Computed values

crystal, symmetry, system, functional, theoretical band gap [eV]
trigonal Mg2Zn2SSe3, No. 156, +2% uniaxial strain along [11-20], v2-sregTM, 1.85
rhombohedral AsGa3N4, No. 160, -, LDA, 0.00